DFT results

| Formula | Case | Theory | Remark | Segregation energy from a substitutional site in bulk MoSi2 (negative if bound) [eV] |
|---|---|---|---|---|
| Co on the Si site at the (114)[1-10] symmetric tilt grain boundary in C11b MoSi<sub>2</sub> | substituting on the most open Si site, one solute atom per 0.81 nm² | r2SCAN | not checked against measurements | -1.10 |